First-principles data

Within PBE, SrTiO₃ (Amm2) (uniaxial [001] strain of +1.5%) is found to have a longest distance from Sr to its first shell of neighbours of 3.022 Å and a mean transverse strain of -0.227 %.
Within PBEsol, SrBi (Cmcm) (at 6 GPa) is found to have a longest distance from Sr to its first shell of neighbours of 3.803 Å and a change in volume of -13.14 %.
BaSrTi₂O₆ (Amm2) (uniaxial [001] strain of +1.5%) was studied in PBE, where its longest distance from Sr to its first shell of neighbours equals 3.120 Å and its mean transverse strain equals -0.325 %.
SrPbTiSnO₆ (Pmm2) was studied in LDA, where its longest distance from Sr to its first shell of neighbours equals 2.979 Å.